Simulation summary

Within DD-RSH-CAM with spin-orbit coupling, cubic BZO (No. 221) is found to have a computed band gap of 5.9 eV. As measured, BaZrO3 (Pm-3m) has a band gap of 5.3 eV (cubic perovskite).
Within r²SCAN+rVV10, MgBeGeSe$_4$ (No. 82) is found to have a computed band gap of 2.0 eV.